DFT results

clean (0001)-oriented α-Al₂O₃ surface, intact adsorbed GaEt3, coverage 0.73 per nm²
functional: r²SCAN on r²SCAN+rVV10 geometries
remark: at best metastable, as a reacted form is lower
adsorption-induced vacuum level shift ΔE_vac (relative to the surface without adsorbate): -0.45 eV

hydroxylated (1̄11) face of monoclinic-phase HfO₂ bearing 2.3 terminal and 2.3 bridging OH groups per square nanometer, intact adsorbed AsH3, coverage 0.76 per nm²
functional: r²SCAN on r²SCAN+rVV10 geometries
adsorption-induced vacuum level shift ΔE_vac (relative to the surface without adsorbate): -0.27 eV

a-InGaZnO₄ functionalized with OH at 6.9 groups/nm², intact adsorbed GaEt3, coverage 0.86 per nm²
functional: r²SCAN on r²SCAN+rVV10 geometries
remark: one small patch, and a learned potential made the glass; the surface is metastable, as it has a lower form
adsorption-induced vacuum level shift ΔE_vac (relative to the surface without adsorbate): 0.25 eV

dried amorphous SiO2, with strained, exposed Si and 1.4 free OH per nm², reacted Si(nPr)Cl3 (split into C3H7Cl2Si (on O) and Cl (on Si)), coverage 0.69 per nm²
functional: r²SCAN on r²SCAN+rVV10 geometries
remark: one small patch, and a learned potential made the glass; the surface is metastable, as it has a lower form; other products may be lower
adsorption-induced vacuum level shift ΔE_vac (relative to the surface without adsorbate): -0.24 eV

(101̄0) surface of AlN with one NH₂ group bound to each outermost aluminum atom and one hydrogen atom to each outermost nitrogen atom, adsorbed product of the step N-H* + SiMe3(NMe2) → N-SiMe3* + HNMe2, coverage 1.08 per nm²
functional: r²SCAN on r²SCAN+rVV10 geometries
remark: the product may have lower forms
adsorption-induced vacuum level shift ΔE_vac (relative to the surface without adsorbate): 0.17 eV

(001)-oriented anatase TiO₂ after surface hydroxylation (4.7 × 10¹⁴ terminal OH groups/cm²), adsorbed product of the step O-H* + Ti(NMe2)4 → O-Ti(NMe2)3* + HNMe2, coverage 0.78 per nm²
functional: r²SCAN on r²SCAN+rVV10 geometries
remark: the real surface's full reconstruction is left out; the product may have lower forms
adsorption-induced vacuum level shift ΔE_vac (relative to the surface without adsorbate): -0.66 eV

hydroxylated (0001) surface of wurtzite ZnO with 5.6 bridging OH groups per nm², intact adsorbed aniline, coverage 0.92 per nm²
functional: r²SCAN on r²SCAN+rVV10 geometries
remark: the slab has an unscreened polarization field; a bond of the surface opens
adsorption-induced vacuum level shift ΔE_vac (relative to the surface without adsorbate): 0.34 eV

NH₂- and NH-covered beta-phase Si₃N₄(0001) (6.0 and 6.0 per nm², respectively), adsorbed product of the step N-Zr(NMe2)3* + NH3 → N-Zr(NH2)(NMe2)2* + HNMe2 (earlier: Zr(NMe2)4 binds at N-H and loses NMe2 as HNMe2), coverage 0.67 per nm²
functional: r²SCAN on r²SCAN+rVV10 geometries
remark: the product may have lower forms
adsorption-induced vacuum level shift ΔE_vac (relative to the surface without adsorbate): 0.57 eV